{"compound": "GeSiO4", "space_group": "P6_3", "method": "r²SCAN", "direction-averaged hole mass mh (harmonic mean) [m₀]": 2.132}
{"compound": "PbSc2ZrO6", "space_group": "R32", "method": "r²SCAN", "direction-averaged hole mass mh (harmonic mean) [m₀]": 2.997}
{"compound": "CsLiSnN2", "space_group": "P-4m2", "method": "GGA-PBE", "direction-averaged hole mass mh (harmonic mean) [m₀]": 1.516}
{"compound": "LN-type zinc metastannate", "system": "ε_[11-20] = +2%, uniaxial", "method": "GGA-PBEsol", "direction-averaged hole mass mh (harmonic mean) [m₀]": 2.428, "strain energy [meV per atom]": 2.984, "uniaxial normal stress (compression negative) [GPa]": 4.431}
{"compound": "WSSe", "space_group": "P-3m1", "system": "uniaxially strained by +2% along [11-20], zero transverse strain", "method": "LDA", "direction-averaged hole mass mh (harmonic mean) [m₀]": 0.720}
{"compound": "Sr3Hf2ZrO9", "space_group": "P4/mmm", "system": "-3% equibiaxial strain in (001)", "method": "r²SCAN", "direction-averaged hole mass mh (harmonic mean) [m₀]": 1.245, "strain energy [meV per atom]": 36.26, "average in-plane stress (tensile positive) [GPa]": -14.57}
{"compound": "cubic lanthanum aluminate", "system": "ε_[110] = +2%, uniaxial", "method": "PBE+D4", "direction-averaged hole mass mh (harmonic mean) [m₀]": 0.871}
{"compound": "Sr2TiPbO6", "space_group": "Fm-3m", "method": "GGA-PBEsol", "remark": "doubtful", "direction-averaged hole mass mh (harmonic mean) [m₀]": 1.118}